Calculated properties

Crystal & Space group & System & Functional & D(E) averaged from about 0.2 eV below to about 0.2 eV above EF [states/eV per atom] \\
\hline
Ti6CN2 (001) surface & P4_2/mnm & 18.2 Å film & mBEEF & 0.665 \\
Nb6WMo5 (001) surface & Immm & 13.6 Å film & DFT (r2SCAN) & 0.833 \\